Simulation summary

crystal; space group; method; remark; result
KAlSbH; Pmn21; r²SCAN+rVV10; -; volume 25 Å³ per atom
CN|Ge2Si1|H at −0.48% strain with 6×10¹² electrons per cm²; -; VASP (PBE, rigid bands); -; "Stark shift of the gap 71 meV; gate voltage -2.79 V; capacitance-equivalent thickness 1.84 nm"
Cu2ZnSc2S5; R3m; r2SCAN; -; net moment 0.0 μB per atom
LuAsTe; Cmcm; PBE; -; calculated band gap 0.0 eV
B1 muriate of potash; -; DD-r²SCANH; -; excess of the least direct gap over the band gap by DD-r2SCANH 0.00 eV
BaPtCd; P4/nmm; r²SCAN+rVV10; -; "density 9.22 g/cm³; energy above competing phases 48 meV/atom; cohesive energy 3.86 eV/atom; states at Fermi level 0.22 per eV per atom"
550 °C-annealed GaP with an AlP content of 40% and beryllium doping of 10^17.25 cm⁻³ (growth conditions: 850 °C, anion share 0.45, 10^−1 bar hydrogen); -; VASP (PBEsol); -; "log10 of the holes per cm³ 17.21; acceptor level 0.0561 eV; supersaturation -0.998 eV"
TiN on a 2.5 nm/0.5 nm HfO2/SiO2 gate dielectric (2 O-plane N, 2 contact-plane Sc); -; Tsu-Esaki tunnelling with the PBEsol/HSE06 barrier and PBEsol band mass; -; log10 of the gate leakage -2.84 A/cm²
YRh3B2; P6/mmm; r2SCAN; -; net moment 0.0 μB per atom
PbLaOSe2; P4/nmm; r²SCAN+rVV10; -; volume 25 Å³ per atom
H in Ir–50 ppm Ti at 555 °C and −1.5 GPa; -; PBE; positive pressure is hydrostatic tension; "migration barrier 0.464 eV; trap's binding energy 0.145 eV"
SnSi4O(AsO4)6; R3; r2SCAN; -; energy of formation -1.8 eV per atom